DFT results

Formula & System & Method & Remark & Transition-state energy referenced to the vapor-phase reactant [eV] \\
\hline
HCOOH* → CHOH* + O* on Rh(111) precovered with 3.0 PF$_3$/nm² & cell cross-section 1.01 nm^2 & optB88-vdW//rev-vdW-DF2 & the same calculation in rev-vdW-DF2 missed its lab check on clean surfaces' barriers; the barrier may be too high, as the path starts above the reactants' lowest state; any barrier to entering the layer is left out & 0.17 \\